Computed values

We ran r²SCAN, of the electrons alone, at long wavelengths on Ra4Ba2Hf5TiO18 [C2/m] and found that its birefringence magnitude is 0.002 and its refraction index is 2.148.